Compound, Symmetry, Case, Theory, "d_min(I–Si), q = +2 [angstrom]", "Distance of the I atom from the lattice site, charge +2 [angstrom]", "d_min(I–Si), q = +1 [angstrom]", "Distance of the I atom from the lattice site, charge +1 [angstrom]", "d_min(I–Si), q = 0 [angstrom]", "Distance of the I atom from the lattice site, charge 0 [angstrom]"
zinc-blende GeSi, F-43m, I on Ge's site, HSE06, 2.70, 0.04, 2.71, 0.11, 2.67, 0.15